Calculations on a substitutional oxygen impurity at the nitrogen site (O_N) in Zr4AlN2 [Cmcm] (1 in 8) with HSE yield a substitution energy of -1.40 eV.

With r²SCAN+SOC, we obtain for a substitutional gallium impurity at the indium site (Ga_In) (8-fold site) in La3Zn8In3 [C2/m] (1 in 6) (remark: doubtful: it includes the strain energy of another functional's geometry) a substitution energy of 0.03 eV.

Calculations on a substitutional rhenium impurity at the platinum site (Re_Pt) (next to 3 Pt and 3 Te) in mitrofanovite Pt3Te4 (1 in 12) with GGA-PBEsol yield a substitution energy of 2.36 eV.

Calculations on a substitutional palladium impurity at the platinum site (Pd_Pt) in Ca2PtAu [Amm2] (1 in 6) with GGA-PBEsol yield a substitution energy of 0.34 eV.

Calculations on a substitutional chlorine impurity at the oxygen site (Cl_O) (site 2 of 2) in Y3VO6 [R-3] (1 in 24) with GGA-PBEsol yield a substitution energy of 2.80 eV.

Calculations on a substitutional zinc impurity at the cobalt site (Zn_Co) in Co2B [I4/mcm] (1 in 16) with r²SCAN (remark: doubtful) yield a substitution energy of 0.78 eV.

Calculations on a substitutional phosphorus impurity at the tellurium site (P_Te) in Sc6IrTe2 [P31m] (1 in 12) with HSE yield a substitution energy of -0.94 eV.

With HSE, we obtain for a substitutional chlorine impurity at the selenium site (Cl_Se) in BeZnSe2 [P-4m2] (1 in 16) (remark: doubtful: it includes the strain energy of another functional's geometry) a substitution energy of 2.39 eV.

Calculations on a substitutional copper impurity at the cobalt site (Cu_Co) in CoAg2Al2 [R3m] (1 in 7) with GGA-PBEsol yield a substitution energy of -0.38 eV.

Calculations on a substitutional hafnium impurity at the yttrium site (Hf_Y) in Y2ScTe2 [P4/mbm] (1 in 12) with PET-MAD-S 1.6 (machine-learned potential) yield a substitution energy of 1.73 eV.

Calculations on V substituting for U in Ba2UZnO6 [Fm-3m] (1 in 4) with GAM (remark: doubtful: it includes the strain energy of another functional's geometry) yield a substitution energy of 5.86 eV.

With HSE, we obtain for a substitutional gallium impurity at the aluminum site (Ga_Al) (site 2 of 3) in La2Ir3CuAl4 [C222] (1 in 12) a substitution energy of 0.19 eV.